BC8 carbon, Ga_C center, 1 out of 32 by LDA -> total spin moment ms of the cell 0.900 μ_B, largest on-site spin moment 0.170 μ_B